Calculated properties

crystal, symmetry, case, functional, remark, result
TaFe2B, No. 63, -, LDA, -, electronic density of states near the Fermi level (within about 0.4 eV) 0.833 states/eV per atom; spin polarization P close to the Fermi level -21.80 %; largest local magnetic moment (spin contribution) 1.327 μB
AuBi2F8, No. 12, -, PBEsol, -, electronic density of states near the Fermi level (within about 0.4 eV) 0.095 states/eV per atom
Y2Pt, No. 62, +1% biaxial strain in the (100) plane, PBEsol, -, electronic density of states near the Fermi level (within about 0.4 eV) 0.927 states/eV per atom; elastic strain energy 1.489 meV/atom; direction-averaged in-plane stress σ_ip (positive for tension) 1.150 GPa
NbV2S2Se4, P3m1, no spin, r²SCAN+D3(BJ), "doubtful: the average over energy may be far from the value at the Fermi level itself, and can even change the other way", electronic density of states near the Fermi level (within about 0.4 eV) 0.738 states/eV per atom
Ir2Rh4Al3Sn3, No. 47, -, r²SCAN, -, electronic density of states near the Fermi level (within about 0.4 eV) 0.374 states/eV per atom
MnRuRhGa, R3m, at 3 GPa, PBEsol, -, electronic density of states near the Fermi level (within about 0.4 eV) 0.617 states/eV per atom; largest local magnetic moment (spin contribution) 3.097 μB
MnRu2Li, No. 166, -, TASK, -, electronic density of states near the Fermi level (within about 0.4 eV) 0.941 states/eV per atom; largest local magnetic moment (spin contribution) 3.025 μB
AgBi2F8, No. 12, -, r²SCAN, -, electronic density of states near the Fermi level (within about 0.4 eV) 0.288 states/eV per atom
Au6Sn2Bi3Sb, Amm2, -0.8% uniaxial strain along [001], HSE06, -, electronic density of states near the Fermi level (within about 0.4 eV) 0.364 states/eV per atom; elastic strain energy 0.532 meV/atom; uniaxial stress (tension positive) -0.758 GPa
TiNbC, No. 164, P-3m1 order with 25% unlike pairs, HISS, -, electronic density of states near the Fermi level (within about 0.4 eV) 0.506 states/eV per atom
CsMnC3N3, No. 225, -2.25% uniaxial strain along [111], WC, -, electronic density of states near the Fermi level (within about 0.4 eV) 0.230 states/eV per atom; spin polarization P close to the Fermi level -90.68 %; largest local magnetic moment (spin contribution) 1.415 μB
V2Zr2Se7Te, No. 6, on the lattice of Hf2Zr2Se7Te, r²SCAN+D3(BJ), -, electronic density of states near the Fermi level (within about 0.4 eV) 0.487 states/eV per atom; spin polarization P close to the Fermi level 65.96 %; largest local magnetic moment (spin contribution) 1.577 μB
TaW3Se8, P-6m2, +1% uniaxial strain along [11-20], GFN1-xTB (tight binding), -, electronic density of states near the Fermi level (within about 0.4 eV) 0.329 states/eV per atom; elastic strain energy 0.898 meV/atom; uniaxial stress (tension positive) 1.528 GPa
Ti2WMoCo8, No. 156, at 1.5 GPa, PBEsol, -, electronic density of states near the Fermi level (within about 0.4 eV) 1.423 states/eV per atom; spin polarization P close to the Fermi level -11.59 %; largest local magnetic moment (spin contribution) 0.755 μB
Hf8NiGe3, No. 89, -, PBEsol, -, electronic density of states near the Fermi level (within about 0.4 eV) 0.803 states/eV per atom
Fe2Rh5Cu, No. 139, -, BEEF-vdW, -, electronic density of states near the Fermi level (within about 0.4 eV) 1.268 states/eV per atom; largest local magnetic moment (spin contribution) 2.975 μB
Fe3AlGe2, No. 191, spins alternating (0001) planes, rMS-RPBEl, -, electronic density of states near the Fermi level (within about 0.4 eV) 0.434 states/eV per atom; largest local magnetic moment (spin contribution) 1.737 μB
RhSn2, No. 64, "+2% uniaxial strain along [100], other dimensions held", r²SCAN+SOC, "doubtful: the average over energy may be far from the value at the Fermi level itself, and can even change the other way", electronic density of states near the Fermi level (within about 0.4 eV) 0.357 states/eV per atom
YIrAgAl5, C2/m, "+2% uniaxial strain along [010], other dimensions held", r²SCAN+D3(BJ), -, electronic density of states near the Fermi level (within about 0.4 eV) 0.312 states/eV per atom; elastic strain energy 3.960 meV/atom; uniaxial stress (tension positive) 3.387 GPa
CoAuCu4Sn6, P-3m1, at 10 GPa, TM, -, electronic density of states near the Fermi level (within about 0.4 eV) 0.378 states/eV per atom
Mn2Ag2AsS6, No. 12, spins ferromagnetic, OFR2, -, electronic density of states near the Fermi level (within about 0.4 eV) 0.495 states/eV per atom; spin polarization P close to the Fermi level -38.52 %; largest local magnetic moment (spin contribution) 2.235 μB
Si6CSn4Ge, No. 1, at 2 GPa, PBEsol, -, electronic density of states near the Fermi level (within about 0.4 eV) 0.110 states/eV per atom
La4FeCuCo2Ge8, Cm, "-4.5% biaxial strain in the (001) plane, other dimensions held", PBEsol, -, electronic density of states near the Fermi level (within about 0.4 eV) 0.529 states/eV per atom; elastic strain energy 60.52 meV/atom; direction-averaged in-plane stress σ_ip (positive for tension) -12.73 GPa
MoNbSeTe3, No. 156, -, r²SCAN+rVV10, -, electronic density of states near the Fermi level (within about 0.4 eV) 0.299 states/eV per atom; spin polarization P close to the Fermi level -27.05 %; largest local magnetic moment (spin contribution) 0.616 μB